formula	symmetry	method	remark	energy relative to the R-3m structure [meV/atom]
Mg3ZnO4	#221	AM05	doubtful: it includes the strain energy of another functional's geometry	-5.32